Calculated properties

Formula  System  Theory  Remark  Removal energy at the easiest site found, with any ligands taken from the surface [eV]
rearranged form of bare monoclinic HfO2(001), after adsorbing 5.7 HF per nm²  removal of one surface atom as HfF4(g), 1.05 nm² cell  RPBE//r2SCAN+rVV10  not checked against measurements; a rebuilt layer, which a real surface needn't reach; an upper bound  2.74
initially bare TiN(100), after adsorbing 8.4 H per nm²  removal of one surface atom as TiH(g), 0.71 nm² cell  r2SCAN+rVV10  not checked against measurements; a rebuilt layer, which a real surface needn't reach; an upper bound  7.50
rearranged form of amorphous Si3N4 with NH2 and NH, after adsorbing 5.2 HF per nm²  removal of one surface atom as SiF4(g), 1.16 nm² cell  RPBE//r2SCAN+rVV10  not checked against measurements; a rebuilt layer, which a real surface needn't reach; an upper bound; one patch of a glass that a learned potential made  5.07
initially clean Al(100) after adsorption of 12.6 H atoms per nm²  removal of one surface atom as AlH3(g), simulation cell with a 1.27 nm² cross-section parallel to the surface  RPBE//r2SCAN+rVV10  not checked against measurements; an upper bound  1.08
α-quartz SiO2(0001) with 9.7 geminal silanols per nm², after replacing 9.7 OH per nm² by Cl  removal of one surface atom as SiCl4(g), 1.44 nm² cell  RPBE//r2SCAN+rVV10  not checked against measurements; a rebuilt layer, which a real surface needn't reach; an upper bound  -2.30
Si(100) slab with F surface coverage of 16.9 atoms per square nanometre, built from the bare p(2×2) surface with buckled dimers  removal of one surface atom as SiF2(g), simulation cell with a 1.18 nm² cross-section parallel to the surface  r2SCAN+rVV10  not checked against measurements; a rebuilt layer, which a real surface needn't reach; an upper bound  2.16
initially bare amorphous InGaZnO4 surface after substitution of 2 Br for each of 3.4 O atoms per nm²  removal of one surface atom as ZnBr2(g), simulation cell with a 1.16 nm² cross-section parallel to the surface  RPBE//r2SCAN+rVV10  not checked against measurements; a rebuilt layer, which a real surface needn't reach; an upper bound; one patch of a glass that a learned potential made  0.43
initially bare Cu(100), after adsorbing 1.0 N per nm²  removal of one surface atom as Cu(g), 1.01 nm² cell  rev-vdW-DF2//r2SCAN+rVV10  not checked against measurements; an upper bound  4.33
hydroxylated α-Al2O3(0001) at 15.3 bridging OH per 100 Å² after adsorbing 1.5 HF per 100 Å²  removal of one surface atom as H2O(g), simulation cell with a 1.37 nm² cross-section parallel to the surface  r2SCAN+rVV10  not checked against measurements; a rebuilt layer, which a real surface needn't reach; an upper bound  0.67
InP(110) slab, initially bare, with H surface coverage of 16.3 atoms per square nanometre  removal of one surface atom as InH(g), simulation cell with a 1.47 nm² cross-section parallel to the surface  HSE06//r2SCAN+rVV10  not checked against measurements; a rebuilt layer, which a real surface needn't reach; an upper bound  2.33
Si0.5Ge0.5(100)-(2×1), one H per dimer atom, with 6.5 H per nm² then replaced by Cl  removal of one surface atom as GeCl(g), simulation cell with a 1.23 nm² cross-section parallel to the surface  rev-vdW-DF2//r2SCAN+rVV10  not checked against measurements; an upper bound; one random arrangement of the alloy  4.44
initially bare wurtzite ZnO(10-10) after O → 2 F substitution of 4.5 O per nm²  removal of one surface atom as ZnF2(g), simulation cell with a 1.34 nm² cross-section parallel to the surface  RPBE//r2SCAN+rVV10  not checked against measurements; an upper bound  2.05
RuAl(110) slab, initially bare, with N surface coverage of 8.0 atoms per square nanometre  removal of one surface atom as Ru(g), simulation cell with a 1.00 nm² cross-section parallel to the surface  rev-vdW-DF2//r2SCAN+rVV10  not checked against measurements; an upper bound; r2SCAN+rVV10's magnetism here may be an artefact; this coverage is unstable against its neighbours, or a lower structure was missed  7.82
initially bare CoSi2(111), ending in a Si-Co-Si trilayer, after adsorbing 8.2 F per nm²  removal of one surface atom as CoF3(g), 1.10 nm² cell  r2SCAN+rVV10  not checked against measurements; an upper bound  9.46
initially clean Mo(110) after adsorption of 10.7 Br atoms per nm²  removal of one surface atom as MoBr(g), simulation cell with a 0.84 nm² cross-section parallel to the surface  rev-vdW-DF2//r2SCAN+rVV10  not checked against measurements; an upper bound  6.27
initially clean Pt(111) after adsorption of 5.0 Cl atoms per nm²  removal of one surface atom as PtCl4(g), simulation cell with a 0.80 nm² cross-section parallel to the surface  rev-vdW-DF2//r2SCAN+rVV10  not checked against measurements; an upper bound; r2SCAN+rVV10's magnetism here may be an artefact  5.94